DFT results

TlPt2Se3 (space group R-3m) by r²SCAN+rVV10 -> magnetization M 0.00 Bohr magnetons per atom
HfCo2Si2 (space group I4/mmm) by r2SCAN -> magnetization M 0.00 Bohr magnetons per atom
BaCu2Ga (space group P63/mmc) by r²SCAN+rVV10 -> magnetization M 0.00 Bohr magnetons per atom
Sr3Ga2As4 (space group C2/c) by r2SCAN -> magnetization M 0.00 Bohr magnetons per atom
CaMgP2 (space group R-3m) by r2SCAN (remark: the magnetic order is undecided) -> magnetization M 0.00 Bohr magnetons per atom
MgAl2Te4 (space group Fd-3m) by r²SCAN+rVV10 -> magnetization M 0.00 Bohr magnetons per atom
Ra2MgCl6 (space group I4/m) by r²SCAN+rVV10 -> magnetization M 0.00 Bohr magnetons per atom
Hg5Cl4 (space group C2/m) by r²SCAN+rVV10 -> magnetization M 0.00 Bohr magnetons per atom